crystal & system & functional & remark & intensity-weighted band center in the harmonic approximation [cm^-1] \\
\hline
α-quartz SiO2(0001) covered with geminal silanols at a density of 9.7 nm⁻² & band of the rock of CH3 bonded to Si (the highest in wavenumber of 3 such; 3 modes per cell) at the reacting site after the step O-H* + SiMe3(NMe2) → O-SiMe3* + HNMe2, in-plane cell area of 1.4 nm² & rev-vdW-DF2 & such values missed their lab check in r2SCAN+rVV10; the product may have lower forms & 852 \\